Calculated properties

- NbZrCN (space group P4mm), -3% uniaxial strain along [001]: r2SCAN meta-GGA density of states within about 0.4 eV of the Fermi energy 0.357 states/eV per atom, elastic strain energy 21.43 meV atom⁻¹, stress along the uniaxial loading direction (positive for tension) -20.76 GPa
- GaPt8Sc2Sb (space group R3m), on the lattice of Lu2Pt8GaSb: r2SCAN+rVV10 density of states within about 0.4 eV of the Fermi energy 0.422 states/eV per atom
- Al2In4N3As3 (space group P3m1): DFT (PBEsol) density of states within about 0.4 eV of the Fermi energy 0.118 states/eV per atom
- ZnCdPbO3 (space group P4mm), at 3 GPa: rev-vdW-DF2 density of states within about 0.4 eV of the Fermi energy 0.080 states/eV per atom
- Al8Mo3 (space group C2/m), -3% uniaxial strain along [010]: DFT-LDA density of states within about 0.4 eV of the Fermi energy 0.244 states/eV per atom
- WTaO4 (space group P-42_1m), -3% uniaxial strain along [100]: DFT (PBEsol) density of states within about 0.4 eV of the Fermi energy 0.383 states/eV per atom, elastic strain energy 5.120 meV atom⁻¹, stress along the uniaxial loading direction (positive for tension) -4.387 GPa
- Pd2PSb2I (space group P2_1): r2SCAN meta-GGA density of states within about 0.4 eV of the Fermi energy 0.376 states/eV per atom
- Zr4Al2CN (space group P-31m): DFT (PBE) density of states within about 0.4 eV of the Fermi energy 0.359 states/eV per atom